At the PBEsol level, Sb_i migration in quartz-type germanium dioxide (path: the lowest for long-range travel along one line, charge +3) (remark: a rival form or path lies close; not checked against measurements) shows a lowest principal value of the saddle's elastic dipole less the ground state's orientation average (positive if it expands the crystal) of -2.7 eV, a middle principal value of the saddle's elastic dipole less the ground state's orientation average (positive if it expands the crystal) of 1.6 eV and a highest principal value of the saddle's elastic dipole less the ground state's orientation average (positive if it expands the crystal) of 2.0 eV. According to HSE06, a silicon interstitial in orthorhombic antimony selenide [Pnma] (remark: a further charge may be stable; a lower state may be missing; this method missed its lab check) has a highest stable charge of 4 e and a lowest stable charge of 0.00 e. At the r²SCAN level, hydrogen interstitial at the Si-core 30-degree Shockley partial in silicon carbide [F-43m] (Burgers vector 1/6⟨112⟩, line along ⟨110⟩, glide plane (111), core structure: glide set, with its core atoms paired along the line, one defect per 12.3 Å of line) (remark: this method missed its lab check in Si) shows a binding energy to the dislocation (positive if they attract, charge +1) of 1.55 eV. According to r²SCAN+rVV10, a P atom (bonded to 3 O and C) of intact adsorbed BuPO3H2 on hydroxylated m-ZrO2(-111) slab with 4.5 bridge-bonded OH per nm² of surface (adsorbed at an areal density of 0.75/nm²) (remark: at best metastable, as a reacted form is lower) has a shortest bond length P-O of 1.50 Å, a longest bond length P-O of 1.57 Å, a bond length P-C of 1.78 Å and a height above the adsorbate-free surface's top heavy atom of 1.8 Å. According to PW6B95-D3(BJ)//ωB97X-D3(BJ), the reactant-side complex along the gas-phase abstraction path from Nb(CH3)3Cl2 + OH to Nb(CH2)(CH3)2Cl2 + H2O (doublet state) (remark: not checked against measurements) has an enthalpy at 298 K relative to the separated reactants of -63.5 kJ/mol. According to r²SCAN molecular dynamics, the recoil ejection of H from the surface of Si(100)-(2×1), with one OH and one H on each dimer, and every OH on the same side of the row (kick along the outward normal to the H atom, which has 1 H-Si bond to the surface and lies 0.64 Å below the highest atom, 1.18 nm² cell at 0 K) (remark: this method missed its lab check on differences between elements' cohesive energies) has a threshold recoil energy of 3.60 eV and a ratio of the threshold recoil energy to the frozen-atom removal energy of 1.03. According to HSE06 on r²SCAN geometries, an added Mg atom in a-SnO2 (EF halfway between the valence and conduction band edges) (remark: not checked against measurements; a learned potential made the glass) has a most stable charge state of 2 e. According to r²SCAN + harmonic transition-state theory, an O vacancy near the interface of SiO2 on the polar faces of Al0.25Ga0.75N (3.0 Å into the amorphous SiO2 from interface 1, the metal face, (0001), of Al0.25Ga0.75N against SiO2, total charge 0, reaction: Si-Si + H2 → Si-H + H-Si) (remark: one path at one site in one model; only H's modes are counted, with one too many at the saddle; no tunnelling; not checked against measurements) has a kinetic isotope effect on the forward rate, hydrogen over deuterium (at 125 °C) of 2.2, a kinetic isotope effect on the forward rate, hydrogen over deuterium (at 400 °C) of 1.7, a kinetic isotope effect on the reverse rate, hydrogen over deuterium (at 125 °C) of 2.0 and a kinetic isotope effect on the reverse rate, hydrogen over deuterium (at 400 °C) of 1.4. At the HSE06 on r²SCAN geometries level, a Ga atom (neighbours O at 1.82, 1.90, 1.91 and 2.31 Å; H at 1.64 Å; nearest metal In at 3.02 Å; 1.64 Å from the defect) at an O vacancy holding two H (charge 0; as two H on metals; the missing O was bonded to 1 In, 1 Ga and 1 Zn; nearest metals Ga at 1.7 Å, Zn at 2.0 Å, In at 2.6 Å, Zn at 3.0 Å and In at 3.6 Å) in amorphous InGaZnO4 of low density (5.24 g/cm³) (remark: such values missed their lab check; a learned potential made the glass; includes a lasting rearrangement of the glass) shows a quadrupole coupling C_Q of ⁷¹Ga of -12.5 MHz and a field-gradient asymmetry η of 0.59. At the HSE06 ΔSCF on r²SCAN+rVV10 geometries level, a surface O atom (bonded to 2 Hf; accepting an H bond from N; 0.9 Å below the adsorbate-free surface's top heavy atom) beside reacted Hf(NMe2)4 (turned into C8H25HfN4 (with H from the slab, on N and O)) on aminated m-HfO2(001) (3.8 μ-NH2 nm⁻², 3.8 μ-OH nm⁻²) (adsorbed at an areal density of 0.95/nm²) (remark: its lab check passed, but had no case like this; the surface is metastable, as it has a lower form; other products may be lower) shows a core-level O 1s binding energy (from the vacuum level of the adsorbate-free surface, calibrated to one measured line) of 533.83 eV and a core-level O 1s binding-energy shift (relative to the substrate's own line) of -0.86 eV. According to HSE06, an adatom of F on free-standing puckered monolayer GeSe (remark: not checked against measurements) has a binding energy of the free neutral atom to the sheet (positive if bound) of 3.09 eV. According to DD-RSH-CAM, a silver interstitial in macedonite (lead titanate) (remark: a further charge may be stable; a lower state may be missing; this method missed its lab check) has a highest stable charge of 3 e and a lowest stable charge of 0.00 e. At the r²SCAN+rVV10 level, the reaction La-O + HCl → La-Cl + H-O of one molecule with one La-O bond in amorphous phase of La2O3 (post-reaction structure, one 2.33 Å bond selected for a low transition state, 5 O on the attacked La, 3 La on the leaving O, angles to that bond at O of 104° and 141°) (remark: a learned potential made the glass; other bonds change too; the molecule falls apart with no barrier; the attacked bond doesn't fully break) shows a distance from the attacked La to the leaving O of 2.48 Å, a distance from the attacked La to the molecule's Cl of 3.24 Å, a distance from the molecule's Cl to the transferred H of 2.33 Å and a distance from the leaving O to the transferred H of 0.98 Å. At the rev-vdW-DF2 level, an ordered monolayer of the thiol C11H25NS (R-SH → RS* + ½ H2, R = 11-aminoundecyl) on bare Co(0001) surface (areal density 3.81 nm⁻², 1-molecule supercell) (remark: this kind of calculation missed its lab check; such tilts were far too large) shows a tilt of the tails from the surface normal of 49 degrees. According to r²SCAN, cleavage through a sheet of Cu on Ru sites in the (0001) plane of Ru [P63/mmc] (5.26 Cu per nm² or 1 per 3 primitive cells of the plane, neutral cell, cut between atomic planes 2.13 Å apart) (remark: not checked against measurements) has a change in the rigid work of separation per Cu atom (from the pure crystal's) of -0.93 eV, a peak traction (in rigid separation) of 35.7 GPa and a relative change in the peak traction (from the pure crystal's) of -10.0 %. At the rev-vdW-DF2 level, a parallel bilayer of H-WTe2 on ZrS2 in AbC BcB stacking (atomic planes listed from the bottom, A/B/C for anions, layers strained to share one in-plane unit cell) (remark: not checked against measurements; rough, as the gap is nearly or fully closed) shows an electrostatic potential step (vacuum above minus below) of 562.3 mV, an interlayer shear mode of rigid layers of 14.4 cm-1 and an interlayer breathing mode of rigid layers of 33.0 cm-1. According to HSE06 (relaxed in HSE06) + transition-state theory with r²SCAN prefactors, interstitial H in amorphous In2O3 (in cells of 150 atoms) (150-atom cell, configuration 4) (remark: a learned potential made the glass; the activation energy is too high, to judge by measurements on In-Ga-Zn oxides) has a log10 of the defect's diffusivity in cm²/s (charge +1, at 100 °C) of -17.3, a log10 of the defect's diffusivity in cm²/s (charge +1, at 200 °C) of -13.8, a log10 of the defect's diffusivity in cm²/s (charge +1, at 300 °C) of -11.7 and a log10 of the defect's diffusivity in cm²/s (charge +1, at 400 °C) of -10.2. At the harmonic transition-state theory on r²SCAN+rVV10//rev-vdW-DF2 level, the reaction N2H4* → NH2NH* + H* on Rh(111) precovered with 9.9 CO per nm² (1.01 nm² cell) (remark: the same calculation in rev-vdW-DF2 missed its lab check on clean surfaces' barriers; any barrier to entering the layer is left out; the slab's lower magnetic state isn't used) shows a log10 of the reaction probability per collision from the gas (300 °C, if the layer doesn't block it) of 0.0. According to r²SCAN ΔSCF on r²SCAN+rVV10 geometries, a surface Y atom (bonded to 6 O, and to S of the adsorbate; 1.5 Å below the adsorbate-free surface's top heavy atom) beside reacted EtSH (split into C2H5S (on Y) and H (on O)) on hydroxylated bixbyite Y2O3(111) surface with 3.1 bridging OH groups per nm² (adsorbed at an areal density of 0.52/nm²) (remark: its lab check passed, but had no case like this; other products may be lower; less sure for a transition metal in a compound) has a core-level Y 3d5/2 binding-energy shift (relative to the substrate's own line) of 0.63 eV, an initial-state part of the Y 3d5/2 shift (relative to the substrate's own line) of 0.71 eV and a final-state (screening) part of the Y 3d5/2 shift (relative to the substrate's own line) of -0.08 eV. At the detailed balance with unit sticking on r²SCAN+rVV10//rev-vdW-DF2 level, CH3CH2NH2 on Co/Si-terminated CoSi2(110) (remark: the same calculation in rev-vdW-DF2 missed its lab check on binding energies) shows a log10 of the desorption rate constant in s⁻¹ (200 °C) of 3.4, a log10 of the desorption rate constant in s⁻¹ (300 °C) of 5.7 and a log10 of the desorption rate constant in s⁻¹ (400 °C) of 7.3. According to rev-vdW-DF2, HBr adsorbed on Si-terminated HfSi(210) (axes b < c < a) has a zero-point energy change on adsorption of 0.04 eV, a net Bader charge on the adsorbate of -0.03 e, a work function change on adsorption (one adsorbate per 1.07 nm²) of -0.43 eV and a highest harmonic wavenumber of the adsorbate of 2291 cm-1. At the HSE06 level, a regular As-As bond with added NH near the interface of Al2O3 on As-terminated GaAs(001) (1.0 Å deep in GaAs, interface 1, top As-terminated GaAs(001)/Al2O3 interface) (remark: one site in one model; a lower structure may be missing; the passivant doesn't stay bonded at the defect; includes a wider rearrangement of the stack; not checked against measurements) shows a binding energy (positive if bound) relative to a free NH radical (charge -1 before and after) of 5.00 eV, a binding energy (positive if bound) relative to a free NH radical (Fermi level at the VBM of GaAs) of 3.46 eV, a binding energy (positive if bound) relative to a free NH radical (Fermi level at mid-gap of GaAs) of 4.47 eV and a binding energy (positive if bound) relative to a free NH radical (Fermi level at the CBM of GaAs) of 5.72 eV. According to r²SCAN, Sn_Ga with added F near the a-Al2O3/a-InGaZnO4 interface (0.6 Å deep in a-InGaZnO4, measured from interface 1) (remark: one site in one model; the passivant doesn't stay bonded at the defect; its depth differs with its charge; not checked against measurements) has a passivation reaction energy (negative if exothermic) exchanging atoms with F2 molecules (Fermi level at mid-gap of amorphous InGaZnO4) of -2.70 eV and a passivation reaction energy (negative if exothermic) from HF, releasing 1/2 H2 (Fermi level at mid-gap of amorphous InGaZnO4) of 0.12 eV. At the HSE06 level, In replacing Si near the interface of an amorphous SiO2 layer on amorphous InGaZnO4 (layer: amorphous SiO2, distance from interface 1: 5.5 Å, bonded atoms: 4 O) (remark: one site in one model) shows a net spin moment (charge state -1) of 0.00 μB, a length of the In atom's shortest bond, to O (charge state -1) of 1.971 Å and an intrinsic atomic orbital (IAO) charge of the In atom (charge state -1) of 1.36 e. According to r²SCAN with HSE06 band edges, substitutional cerium on the gallium site in GaAl3P4 [P-43m] (ordered alloy) (remark: not checked against measurements) has a zero phonon line (electron capture at charge +1) of 1.74 eV, a relaxation energy (electron capture at charge +1) of 0.19 eV, a mean phonon energy (electron capture at charge +1) of 44 meV, a lower bound on the Huang Rhys factor (electron capture at charge +1) of 4.3, a classical barrier to nonradiative capture (electron capture at charge +1) of 3.17 eV and an emission width at 300 K (electron capture at charge +1) of 0.26 eV. At the HSE06-D3(BJ) on r²SCAN+rVV10 geometries level, the bilayer with PtSe2 below and SnSSe above, AbC BaC stacking, SnSSe layered S-Sn-Se from the bottom (atomic planes listed from the bottom, A/B/C for anions, layers strained to share one in-plane unit cell) (remark: not checked against measurements) shows an electrostatic potential step (vacuum above minus below) of 275.8 mV. According to HSE06 on r²SCAN geometries, interstitial C at the 30° Shockley partial in C [Fd-3m] (Burgers vector 1/6⟨112⟩, line along ⟨110⟩, glide plane (111), core structure: glide set, with its core atoms paired along the line, one defect per 10.1 Å of line) (remark: the same calculation in r2SCAN missed its lab check in Si) has a binding energy to the dislocation (positive if they attract, charge 0) of 4.96 eV, a binding energy to the dislocation (positive if they attract, charge +1) of 4.39 eV and a binding energy to the dislocation (positive if they attract, charge -1) of 5.41 eV. According to HSE06 on r²SCAN geometries, an In atom (bonded to 5 O at 2.06 to 2.20 Å) in amorphous In-Ga-Zn oxide (In:Ga:Zn = 4:1:1) (defect-free, quenched sample 6) (remark: such values missed their lab check, which had only other elements; a learned potential made the glass; the sign means little, as η is near 1) has a quadrupole coupling C_Q of ¹¹⁵In of 87 MHz. According to r²SCAN on HSE06 geometries, a hydrogen interstitial in zincblende indium phosphide [F-43m] (charge 0, spin 1/2, about C3v symmetry, nucleus: In with 4 P at 2.54 to 2.57 Å and 1 H at 2.77 Å, 4.22 Å from the atom with the most spin, mean of 3 alike) (remark: this charge is never the stable one; the isotropic part lacks core polarization; in a test radical the isotropic part was over 25% off the all-electron value) has an isotropic ¹¹⁵In hyperfine coupling a of 217 MHz and an axial ¹¹⁵In hyperfine coupling b (A∥ = a + 2b) of 6.08 MHz. At the PBEsol on r²SCAN geometries level, an extra Ge atom in amorphous NbN (relaxed from the largest voids, mean over sites) (remark: not checked against measurements; a learned potential made the glass; the glass settled further at some sites) shows a solution energy (against bulk Ge) of 0.81 eV. At the r²SCAN+rVV10 level, the band of the antisymmetric deformation of CH3 bonded to Si (4 modes per cell) at the reacting site after the step O-H* + SiMe3(OEt) → O-SiMe2(OEt)* + CH4 on amorphous SiO2 slab bearing 4.1 OH per square nanometer of surface (1.5 nm² supercell) (remark: not checked against measurements; one small patch, and a learned potential made the glass; the product may have lower forms) shows an infrared intensity (per cell, field normal to the surface) of 6.4 km/mol. At the LAK on r²SCAN geometries level, an In atom (bonded to 5 O; 3.95 Å from the defect) at interstitial H (charge +1; as a hydroxyl; nearest metals Ga at 2.4 Å, Ga at 2.6 Å, In at 2.7 Å, Ga at 2.8 Å and Ga at 3.0 Å) in a-In–Ga–Zn–O with cation ratio In:Ga:Zn = 2:3:1 (remark: such values missed their lab check, which had only other elements; a learned potential made the glass) shows a quadrupole coupling C_Q of ¹¹⁵In of 162 MHz.